Computed values

crystal & symmetry & case & method & result \\
\hline
LaIr$_4$Ge$_6$ (001) surface & No. 121 & t$_{film}$ = 13.4 Å & r2SCAN meta-GGA & average nearest-neighbor distance 2.504 Å; vertical distance between the film's topmost and bottommost nuclei 12.91 Å; minimum interatomic distance 2.356 Å \\
MgTi$_2$Mo & - & film with its surfaces parallel to the (110) planes, film thickness ~9 Å, plane indexed on the ordered lattice, Ag replacing the outermost Mg atoms & GGA-PBEsol & average nearest-neighbor distance 2.612 Å; separation of the outermost nuclei along the surface normal 6.581 Å; distance from a substituted site to the nearest host atom in the film 2.745 Å \\
TiPtAu & P4/nmm & (110) surface, 9.5 Å film & r2SCAN meta-GGA & average nearest-neighbor distance 2.632 Å; vertical distance between the film's topmost and bottommost nuclei 7.271 Å; minimum interatomic distance 2.544 Å \\
TaW$_2$ (001) surface & No. 12 & t$_{film}$ = 12.1 Å & r2SCAN meta-GGA & average nearest-neighbor distance 2.717 Å; vertical distance between the film's topmost and bottommost nuclei 10.86 Å; minimum interatomic distance 2.685 Å \\
Ti2Fe3Pt4 & C2/m & (001) surface, 15.3 Å film & GGA-PBEsol & average nearest-neighbor distance 2.618 Å; vertical distance between the film's topmost and bottommost nuclei 14.18 Å; minimum interatomic distance 2.538 Å \\
HfZr$_2$MoC$_4$ (010) surface & No. 12 & t$_{film}$ = 6.4 Å & GGA-PBEsol & average nearest-neighbor distance 2.106 Å; vertical distance between the film's topmost and bottommost nuclei 4.758 Å; minimum interatomic distance 2.010 Å \\
β-Cr$_2$N (10$\bar{1}$0) surface & - & t$_{film}$ = 8.2 Å & r2SCAN meta-GGA & average nearest-neighbor distance 1.873 Å; vertical distance between the film's topmost and bottommost nuclei 7.045 Å; minimum interatomic distance 1.814 Å \\
In$_2$Te (100) surface & No. 12 & t$_{film}$ = 12.5 Å & GGA-PBEsol & average nearest-neighbor distance 3.042 Å; vertical distance between the film's topmost and bottommost nuclei 11.14 Å; minimum interatomic distance 2.919 Å \\
FeCo$_3$Pd$_2$ (11$\bar{2}$0) surface & No. 164 & t$_{film}$ = 7.8 Å & GGA-PBEsol & average nearest-neighbor distance 2.416 Å; vertical distance between the film's topmost and bottommost nuclei 6.784 Å; minimum interatomic distance 2.293 Å \\
La$_3$Ag$_4$Sn$_2$Ge$_2$ (110) surface & No. 12 & t$_{film}$ = 12.9 Å & r2SCAN meta-GGA & average nearest-neighbor distance 2.823 Å; vertical distance between the film's topmost and bottommost nuclei 11.34 Å; minimum interatomic distance 2.565 Å \\
ZrTiSe$_2$Te$_2$ & No. 10 & 2D form, thickness 1 layer & r²SCAN+D3(BJ) & average nearest-neighbor distance 2.666 Å; separation of the outermost nuclei along the surface normal 3.586 Å; cell parameter a 3.760 Å; lattice parameter b 6.547 Å \\
Ge2C & I-4m2 & (100) surface, 7.0 Å film & r2SCAN meta-GGA & average nearest-neighbor distance 2.031 Å; vertical distance between the film's topmost and bottommost nuclei 5.832 Å; minimum interatomic distance 1.927 Å \\
MgPbS2 & C2/m & (100) surface, 22.5 Å film & HSE06 hybrid DFT & average nearest-neighbor distance 2.639 Å; vertical distance between the film's topmost and bottommost nuclei 19.96 Å; minimum interatomic distance 2.560 Å \\
ZrSnO$_4$ (100) surface & No. 119 & t$_{film}$ = 7.9 Å & HSE06 hybrid DFT & average nearest-neighbor distance 1.989 Å; vertical distance between the film's topmost and bottommost nuclei 6.386 Å; minimum interatomic distance 1.917 Å \\
WO2F2 & Cc & sheet, 2 layers & r²SCAN+rVV10 & average nearest-neighbor distance 1.808 Å; separation of the outermost nuclei along the surface normal 7.862 Å; mean interlayer d-spacing 4.201 Å \\
CaIn$_2$SnBi$_2$ (010) surface & No. 26 & t$_{film}$ = 10.7 Å & GGA-PBEsol & average nearest-neighbor distance 3.086 Å; vertical distance between the film's topmost and bottommost nuclei 9.272 Å; minimum interatomic distance 2.950 Å \\
Ti$_6$Ir$_5$ (010) surface & No. 65 & t$_{film}$ = 6.3 Å & r2SCAN meta-GGA & average nearest-neighbor distance 2.578 Å; vertical distance between the film's topmost and bottommost nuclei 4.407 Å; minimum interatomic distance 2.490 Å \\
FeCo5 & Cmmm & (010) surface, 5.3 Å film & r2SCAN meta-GGA & average nearest-neighbor distance 2.483 Å; vertical distance between the film's topmost and bottommost nuclei 3.532 Å; minimum interatomic distance 2.483 Å \\
IrRh2Pt & R-3m & (11-20) surface, 8.1 Å film & r2SCAN meta-GGA & average nearest-neighbor distance 2.601 Å; vertical distance between the film's topmost and bottommost nuclei 6.713 Å; minimum interatomic distance 2.540 Å \\
Hf3RhPd2Al3 & - & (10-10) film, about 12 Å thick (on the ordered crystal's own axes), with Li for the outermost Pd & GGA-PBEsol & average nearest-neighbor distance 2.614 Å; separation of the outermost nuclei along the surface normal 11.34 Å; distance from a substituted site to the nearest host atom in the film 2.676 Å \\
BiSe2 & C2/m & sheet, 2 layers & HSE06+D3 & average nearest-neighbor distance 2.557 Å; separation of the outermost nuclei along the surface normal 8.309 Å; mean interlayer d-spacing 5.099 Å \\
Mg$_3$ZnIn$_2$ (110) surface & No. 123 & t$_{film}$ = 8.9 Å & r2SCAN meta-GGA & average nearest-neighbor distance 2.958 Å; vertical distance between the film's topmost and bottommost nuclei 7.213 Å; minimum interatomic distance 2.737 Å \\
HfCoSi (100) surface & No. 129 & t$_{film}$ = 7.4 Å & r2SCAN meta-GGA & average nearest-neighbor distance 2.394 Å; vertical distance between the film's topmost and bottommost nuclei 5.828 Å; minimum interatomic distance 2.254 Å \\
RhPd$_4$Zn$_5$ (101) surface & No. 123 & t$_{film}$ = 5.9 Å & r2SCAN meta-GGA & average nearest-neighbor distance 2.514 Å; vertical distance between the film's topmost and bottommost nuclei 5.396 Å; minimum interatomic distance 2.462 Å \\